formula	space group	case	theory	remark	result	lab value
Fe₆GaSb	No. 187	alternating spin-up and spin-down (0001) planes	PBE	-	density of states within about 0.2 eV of the Fermi energy 0.968 states/eV per atom; spin polarization P close to the Fermi level 2.08 %; largest atomic spin magnetic moment 2.157 μ_B; energy relative to the ferromagnetically initialized state 155.4 meV per Fe atom	-
Co₂AlPb₂	No. 164	(0001) in-plane biaxial strain of -1%	LDA	-	density of states within about 0.2 eV of the Fermi energy 0.839 states/eV per atom; strain energy Es 2.117 meV per atom; half-trace of the in-plane stress tensor (compression negative) -1.640 GPa	-
D023 TiAl₃	-	-	r2SCAN	-	density of states within about 0.2 eV of the Fermi energy 0.319 states/eV per atom; temperature of fusion (T_fus) 1831 K	TiAl3 (tI8, I4/mmm): melting point 1393 °C
Ti₂Nb₂CoRu₃	No. 69	(100) in-plane biaxial strain of -2.25%	PBE	doubtful	density of states within about 0.2 eV of the Fermi energy 1.099 states/eV per atom	-
Ti₂CN	No. 166	under biaxial strain of +2.25% in the (0001) plane, other dimensions fixed	LDA	-	density of states within about 0.2 eV of the Fermi energy 0.328 states/eV per atom; average Fermi velocity 5.932 10⁵ m/s; strain energy Es 20.48 meV per atom; half-trace of the in-plane stress tensor (compression negative) 15.10 GPa	-
osbornite (TiN)	-	+1% [111] uniaxial strain	PBE	-	density of states within about 0.2 eV of the Fermi energy 0.429 states/eV per atom; average Fermi velocity 6.937 10⁵ m/s; strain energy Es 1.131 meV per atom; longitudinal stress in uniaxial tension (+) or compression (−) 3.951 GPa	-
AuPbAlAs₂	No. 47	-	PBE	-	density of states within about 0.2 eV of the Fermi energy 0.341 states/eV per atom	-
Cs2LiAsI6	P4/mmm	+1% biaxial strain in the (001) plane	PBE	-	density of states within about 0.2 eV of the Fermi energy 0.379 states/eV per atom; strain energy Es 1.037 meV per atom; half-trace of the in-plane stress tensor (compression negative) 0.315 GPa	-
CuAuZn₂Ge₂	No. 160	-	WC	-	density of states within about 0.2 eV of the Fermi energy 0.307 states/eV per atom	-
Si3C2Sn	P3m1	-1.2% biaxial strain in the (0001) plane	r2SCAN	-	density of states within about 0.2 eV of the Fermi energy 0.078 states/eV per atom; strain energy Es 3.379 meV per atom; half-trace of the in-plane stress tensor (compression negative) -2.830 GPa	-
CsCl-type RuSi	No. 221	-	PBEsol+SOC	doubtful	density of states within about 0.2 eV of the Fermi energy 0.124 states/eV per atom	-
Mo2Ti2Si3Ge	Pm	+0.5% biaxial strain in the (001) plane	PBEsol	-	density of states within about 0.2 eV of the Fermi energy 0.506 states/eV per atom; strain energy Es 0.411 meV per atom; half-trace of the in-plane stress tensor (compression negative) 0.862 GPa	-